Calculated properties

Q: What does HSE06 give for KLaCrO₃ [C2] ((001) plane strained biaxially by +0.8%)?
A: The max. atomic spin moment ms is 2.756 μB.

Q: What does PBE+U give for Ba4VO6 [R-3c]?
A: The max. atomic spin moment ms is 0.990 μB.

Q: What does PBE+U give for VSnO₄ [Cmmm]?
A: The max. atomic spin moment ms is 1.032 μB.

Task: estimate the PBE result for a sheet of CrCl3.
Answer: max. atomic spin moment ms 2.675 μB